{"compound": "Ra2CuPoO6", "space_group": "Fm-3m", "system": "point defect Se_Po, sublattice concentration 1/4", "method": "hybrid DFT (HSE06)", "remark": "doubtful: it includes the strain energy of another functional's geometry", "ΔE_sub [eV]": -0.52}
{"compound": "Tl4ZrS4", "space_group": "C2/m", "system": "point defect Cs_Tl (4-fold site), sublattice concentration 1/12", "method": "vdW-DF3-opt1", "remark": "doubtful: it includes the strain energy of another functional's geometry", "ΔE_sub [eV]": -1.38}
{"compound": "CoIrSi4", "space_group": "P4/mmm", "system": "point defect Au_Ir, sublattice concentration 1/4", "method": "DFT (r2SCAN)", "ΔE_sub [eV]": 2.04}
{"compound": "RbVP2S7", "space_group": "C2", "system": "point defect Br_S (site 2 of 4), sublattice concentration 1/28", "method": "MACE-MPA-0 (machine-learned potential)", "ΔE_sub [eV]": 0.15}
{"compound": "Cu3AsS4", "space_group": "Pmn21", "system": "point defect Co_As, sublattice concentration 1/4", "method": "r²SCAN+rVV10", "ΔE_sub [eV]": -0.25}
{"compound": "Ta3Ni", "space_group": "Pm-3n", "system": "Fe substituting for Ni, 1 in 8", "method": "optPBE-vdW", "ΔE_sub [eV]": -0.07}
{"compound": "C15 ZrMo2", "space_group": "Fd-3m", "system": "Nb substituting for Zr, 1 in 8", "method": "hybrid DFT (HSE06)", "remark": "doubtful: it includes the strain energy of another functional's geometry", "ΔE_sub [eV]": 0.50}
{"compound": "HfNb2P", "space_group": "Cmcm", "system": "point defect Ti_Hf, sublattice concentration 1/6", "method": "MACE-MPA-0 (machine-learned potential)", "ΔE_sub [eV]": 0.27}